- wurtzite GaN (P63mc), P on N's site next to P on N's site, charge +1, spin 1/2, about Cs symmetry, nucleus: Ga with 3 N at 1.92 to 1.93 Å and 1 P at 2.23 Å, 2.23 Å from the atom with the most spin, mean of 2 alike: HSE (remark: this charge is never the stable one; the isotropic part lacks core polarization) ⁶⁹Ga principal hyperfine coupling constant (smallest in magnitude) -25.6 MHz, gallium-69 hyperfine parameter along the principal axis of second-strongest coupling -27.0 MHz, principal value of A(⁶⁹Ga) with the greatest magnitude -30.1 MHz